Calculated properties

- KSbTeSe (space group P3m1): r2SCAN+rVV10 conduction-band effective mass parallel to the ab plane 0.13 m_e, electron mass parallel to the c-axis 1.0 m_e
- NaSbBr4 (space group #5): r2SCAN+rVV10 shifted to the HSE06 gap direct absorption onset at α = 1 μm⁻¹ 3.10 eV, calculated absorption onset relative to the band gap 0.21 eV, direct absorption onset at α = 10 μm⁻¹ 3.71 eV, α_direct at λ = 589 nm 0.00 per μm, theoretical maximum power conversion efficiency of a 0.5 μm thick solar cell from direct absorption 3.2 %